Simulation summary

According to DFT-PBEsol, Mg4H7F [Amm2] has a longest H bond length in the first coordination shell of 1.963 angstrom.
At the DFT (r2SCAN) level, LaHO2 [P21/m] ((001)-plane biaxial strain: -3%) shows a longest H bond length in the first coordination shell of 0.966 angstrom and a lattice strain perpendicular to the (001) planes of 2.500 %.
At the PBE+D3(BJ) level, NaBH8O7 [P-1] ((001)-plane biaxial strain: +2%) shows a longest H bond length in the first coordination shell of 1.000 angstrom and a lattice strain perpendicular to the (001) planes of -1.718 %.
According to DFT-PBE, LaOH [Fddd] (at 12 GPa) has a longest H bond length in the first coordination shell of 2.277 angstrom and a volumetric strain of -11.06 %.
According to DFT (r2SCAN), H2MnFeO4 [Pmc21] (under uniaxial strain of -0.5% in the [010] direction) has a longest H bond length in the first coordination shell of 0.994 angstrom and a mean strain normal to the load axis of 0.112 %.
According to DFT-PBEsol, MgCdHF3 [Cmcm] (at 3 GPa) has a longest H bond length in the first coordination shell of 1.760 angstrom and a volumetric strain of -3.769 %.
At the DFT-PBE level, kieserite-type H2CoSeO5 ((001)-plane biaxial strain: -2%) shows a longest H bond length in the first coordination shell of 1.003 angstrom and a lattice strain perpendicular to the (001) planes of 1.379 %.
At the DFT-PBE level, cotunnite-type strontium dihydride [Pnma] ((001)-plane biaxial strain: -1.2%) shows a longest H bond length in the first coordination shell of 3.025 angstrom and a lattice strain perpendicular to the (001) planes of 0.733 %.
At the DFT-PBEsol level, H2CdGeO4 [Pm] ((001)-plane biaxial strain: -2%) shows a longest H bond length in the first coordination shell of 1.101 angstrom and a lattice strain perpendicular to the (001) planes of 1.590 %.